Simulation summary

Calculations on Sc3LuC3 (space group Cc, No. 9) with HSE06 yield a mean nearest-neighbour (NN) distance of scandium for a coordination number of 3 of 2.254 Å and a mean nearest-neighbour (NN) distance of lutetium for a coordination number of 3 of 2.342 Å.